First-principles data

Formula & Space group & System & expt. & Theory & Remark & Result \\
\hline
CuNbF6(01-12) & R-3, No. 148 & - & - & r2SCAN+rVV10 & - & specific surface energy 0.27 J/m2 \\
SrCo2O4 & P21/m, No. 11 & - & - & r2SCAN+U & - & modulus of rigidity (G) 88 GPa; elastic modulus 224 GPa \\
Al2CS & I-42d, No. 122 & - & - & DD-r2SCANH & - & bandgap difference (lowest direct − fundamental, DD-r2SCANH) 0.00 eV \\
Ba6N3H2Br & P-3m1, No. 164 & - & - & r2SCAN meta-GGA & - & bulk modulus 37 GPa \\
TiFeCoGe & F-43m & - & - & r2SCAN meta-GGA & - & bulk modulus 183 GPa \\
cobalt pyrovanadate & P21/c, No. 14 & - & - & r2SCAN+U & - & bulk modulus 109 GPa \\
SrAsF5 & Pbcm, No. 57 & - & - & HSE06 hybrid DFT & - & calculated VBM–CBM gap 6.84 eV \\
bismuth arsenide & R3m, No. 160 & - & - & r2SCAN+rVV10 & - & volume 27.9 Å^3/atom \\
Na2ZnO2 & P21/c, No. 14 & - & - & r2SCAN meta-GGA & - & bulk modulus 68 GPa \\
Sr3GaN3 & P63/m, No. 176 & - & - & the RPA on formation and cohesion (on r2SCAN's orbitals) & - & cohesive energy E_coh from ACFDT-RPA 3.85 eV per atom; formation energy in the random phase approximation -0.758 eV per atom \\
SrMg4Au & Pmma, No. 51 & - & - & r2SCAN meta-GGA & - & formation energy -0.34 eV per atom \\
Cu2CoSiO5 & C2/m & double counting: fixed, bands: r2scan, kelvin: 600 & - & r2SCAN+DMFT at 600 K with a fixed double counting & - & magnetic-ion contribution to the states at the poorer edge of the DMFT gap (0 if there is no gap or a wide band sets it) 40 % \\
calcium magnesium metasilicate diopside & - & - & - & derived from the RPA on formation and cohesion (on r2SCAN's orbitals) & - & RPA formation energy per O atom -5.41 eV \\
SmVSb3 & Pbcm, No. 57 & - & - & r2SCAN meta-GGA & 4f moments left out & magnetic moment 0.00 μB per atom \\
NiZn3 & I4/mmm, No. 139 & - & - & r2SCAN meta-GGA & - & bulk modulus 134 GPa \\
CaAs3 & P-1, No. 2 & - & density = 4.78 g/cm³ (CaP3 type, X-ray density, X-ray diffraction) & r2SCAN+rVV10 & - & theoretical density 4.80 g/cm^3; decomposition energy ΔE_d (compound minus competing phases) -31 meV/atom; energy of cohesion 3.54 eV per atom; electronic DOS g(E_F) 0.02 per eV per atom \\
Li2NiGe2 & I41/amd, No. 141 & - & - & r2SCAN meta-GGA & - & modulus of rigidity (G) 47 GPa; elastic modulus 117 GPa \\
Hf4Fe4Ge7 & I4/mmm & - & - & DFT (PBEsol) & - & magnetic polarization (J = μ_0M) from PBEsol 0.00 T \\
YAM & P21/c, No. 14 & compare: mixture & - & LDA against the same mixture relaxed again & - & formation energy with respect to competing phases (LDA) 60 meV/atom \\
Mg2InSbO6 & R3 & - & - & HSE06 hybrid DFT & - & calculated smallest valence-to-conduction band separation at the same k-point 4.17 eV; bandgap calculated with spin–orbit coupling (SOC) 4.07 eV \\
NbFeSb & F-43m & - & - & HSE06 hybrid DFT & - & calculated smallest valence-to-conduction band separation at the same k-point 2.12 eV \\
Hg3BeSe4 & I-42m & (110) surface & - & r2SCAN+rVV10 & - & specific surface energy 0.38 J/m2 \\
TiPdGe & Pnma, No. 62 & - & - & the RPA on formation and cohesion (on r2SCAN's orbitals) & - & cohesive energy E_coh from ACFDT-RPA 4.76 eV per atom \\
KZnP & P63/mmc, No. 194 & - & - & LAK & - & calculated smallest valence-to-conduction band separation at the same k-point 1.60 eV \\